With r2SCAN+rVV10, we obtain for SnS2 (tin sulfide) (P-3m1) (1T polytype, uniaxial tension along [10-10], all other stress components relaxed) (remark: past the first instability in r2SCAN+rVV10) a dilatation at 15% applied strain in tension of 6.2 %, a dilatation at 17.5% applied strain in tension of 7.1 %, a dilatation at 18.8% applied strain in tension of 7.6 % and a dilatation at 20% applied strain in tension of 8.6 %.
With r2SCAN meta-GGA, we obtain for ZrC (Fm-3m) (in shear on (111) along [11-2], other stresses relaxed) (remark: past the first instability in r2SCAN) a volume strain εV under 17.5% applied shear strain of 2.6 %, a volume strain εV under 21% applied shear strain of 3.8 %, a volume strain εV under 24.5% applied shear strain of 5.1 %, a volume strain εV under 28% applied shear strain of 6.6 %, a volume strain εV under 31.5% applied shear strain of 8.1 % and a volume strain εV under 35% applied shear strain of 9.9 %.
With r2SCAN meta-GGA, we obtain for ordered Ge-for-Ga substitution (1 per 8 Ga sites) in GaN (gallium nitride) (P63mc) (wurtzite, charge-neutral Ga7GeN8 supercell, space group P3m1, uniaxial tension along [0001], other stress components relaxed) (remark: run without spin, though a magnetic state lies lower at the highest stress) a dilatation at 1% applied strain in tension of 0.5 %, a dilatation at 2.5% applied strain in tension of 1.3 %, a dilatation at 5% applied strain in tension of 2.8 %, a dilatation at 7.5% applied strain in tension of 4.4 %, a dilatation at 10% applied strain in tension of 6.1 % and a dilatation at 11.2% applied strain in tension of 7.0 %.
With r2SCAN meta-GGA, we obtain for ordered Sb-for-Cu substitution (1 per 16 Cu sites) in Cu (Fm-3m) (Cu15Sb, no net charge, symmetry Im-3m, stretched along [110], other stresses zero) a dilatation at 1% applied strain in tension of 0.3 %, a dilatation at 2.5% applied strain in tension of 0.6 %, a dilatation at 5% applied strain in tension of 1.0 %, a dilatation at 6.2% applied strain in tension of 1.2 %, a dilatation at 7.5% applied strain in tension of 1.2 % and a dilatation at 8.1% applied strain in tension of 1.2 %.
Calculations on WC (tungsten carbide) (P-6m2) (WC-type phase, uniaxially strained normal to (0001), no Poisson relaxation) with r2SCAN meta-GGA (remark: past the first instability in r2SCAN) yield a dilatation at 33% applied strain in tension of 33.0 %.
With r2SCAN meta-GGA, we obtain for Si2N2O (Cmc21) (sinoite structure, axes c < b < a, in shear on (001) along [110], other stresses relaxed) a volume strain εV under 1.4% applied shear strain of 0.0 %, a volume strain εV under 3.5% applied shear strain of -0.1 %, a volume strain εV under 7% applied shear strain of -0.2 %, a volume strain εV under 10.5% applied shear strain of -0.4 %, a volume strain εV under 14% applied shear strain of -0.6 % and a volume strain εV under 17.5% applied shear strain of -1.0 %.
Calculations on TaSi2 (tantalum silicide) (P6222) (C40 structure, uniaxial tension along [0001], all other stress components relaxed) with r2SCAN meta-GGA (remark: past the first instability in r2SCAN) yield a dilatation at 17.5% applied strain in tension of 11.4 %, a dilatation at 20% applied strain in tension of 13.0 %, a dilatation at 22.5% applied strain in tension of 14.6 % and a dilatation at 25% applied strain in tension of 16.4 %.
Calculations on the Co-Fe compound CoFe (Pm-3m) (under (110)[1-11] shear, all other stress components relaxed) with GGA-PBEsol yield a volume strain εV under 17.5% applied shear strain of 0.0 %, a volume strain εV under 19.2% applied shear strain of -0.1 % and a volume strain εV under 21% applied shear strain of -0.2 %.
Calculations on HfS2 (hafnium sulfide) (P-3m1) (1T phase, slip plane (0001), shear direction [2-1-10], remaining stresses relaxed to zero) with r2SCAN+rVV10 (remark: the indices depend on the axes' setting, which may be turned 180° about c from the usual one) yield a volume strain εV under 1.4% applied shear strain of 0.0 %, a volume strain εV under 3.5% applied shear strain of 0.3 %, a volume strain εV under 5.2% applied shear strain of 0.5 %, a volume strain εV under 6.1% applied shear strain of 0.7 %, a volume strain εV under 7% applied shear strain of 0.9 % and a volume strain εV under 8.4% applied shear strain of 1.3 %.
Calculations on PtSi (platinum silicide) (Pnma) (MnP-type, b < a < c, (101)[010] shear, all other stress components relaxed) with r2SCAN meta-GGA (remark: in r2SCAN the structure is unstable, or nearly so, even before it's strained) yield a volume strain εV under 15.4% applied shear strain of 2.2 %, a volume strain εV under 17.5% applied shear strain of 3.0 % and a volume strain εV under 21% applied shear strain of 4.5 %.
With r2SCAN meta-GGA, we obtain for GaSb (gallium antimonide) (F-43m) (constant hydrostatic P = 4 GPa, tension ∥ [100], other σij relaxed, σ and ε referenced to the state under P alone) a dilatation at 15% applied strain in tension of 6.1 %, a dilatation at 17.5% applied strain in tension of 7.2 %, a dilatation at 20% applied strain in tension of 8.4 %, a dilatation at 22.5% applied strain in tension of 9.2 %, a dilatation at 25% applied strain in tension of 10.0 % and a dilatation at 26.5% applied strain in tension of 10.2 %.
Calculations on Si3N4 (P31c) (α-Si3N4 prototype, [-12-10] shear on (0001), all other stresses held at zero) with r2SCAN meta-GGA (remark: the indices depend on the axes' setting, which may be turned 180° about c from the usual one) yield a volume strain εV under 21% applied shear strain of -1.3 %, a volume strain εV under 24.5% applied shear strain of -1.8 %, a volume strain εV under 28% applied shear strain of -2.5 %, a volume strain εV under 29.8% applied shear strain of -3.0 % and a volume strain εV under 30.6% applied shear strain of -3.3 %.